Calculated properties

| formula | symmetry | system | functional | remark | result |
|---|---|---|---|---|---|
| InCuTiCl6 | P312 | - | DFT-PBEsol | doubtful | lattice constant c 6.514 Å |
| trigonal Ba3 Ca1 Hf2 Se8 | #164 | - | SevenNet-l3i5 (machine-learned potential) | - | lowest optical phonon at the zone centre (negative if imaginary) -48.59 cm⁻¹ |
| tetragonal O | #92 | at 4 GPa | PBEsol+D3 | - | largest spin moment on one atom 0.997 μB |
| Ru2Al3 | I4/mmm | at 7.5 GPa | CHGNet 0.3.0 (machine-learned potential) | - | volume 13 Å³/atom |
| monoclinic C$_{3}$HClTe$_{3}$ | #14 | - | r2SCAN+D3(BJ) | - | formation energy 0.5 eV/atom |
| rhombohedral La2 S1 Te1 | #166 | - | HISS | - | calculated band gap 0.0 eV |
| La3FeO6 | Cmc21 | spins alternating (001) planes | WC | - | largest spin moment on one atom 3.685 μB |
| Ag7Al | Pmmm | - | DFT-PBEsol | - | formation energy 0.0 eV/atom |
| triclinic CH$_{7}$Ga$_{3}$O | #2 | at 1.5 GPa | HSE06+D3(BJ) | - | calculated smallest direct gap 3.695 eV |
| orthorhombic Fe3 Mn1 Ni7 Pt1 | #47 | - | hybrid DFT (HSE06) | - | calculated band gap 0.0 eV |
| NbCo2 | P63/mmc | +1.6% biaxial strain in the (0001) plane | hybrid DFT (HSE06) | doubtful: the cells may be in different spin or electronic states, so their differences needn't come from the stated change | density of states within about 0.4 eV of the Fermi level 0.546 states/eV per atom; spin polarisation near the Fermi level -14.05 %; largest spin moment on one atom 2.128 μB |
| trigonal As1 Cl1 Cu2 | #156 | - | PBEsol+D3(BJ) | - | density of states within about 0.2 eV of the Fermi level 0.347 states/eV per atom; mean Fermi velocity 5.320 10⁵ m/s |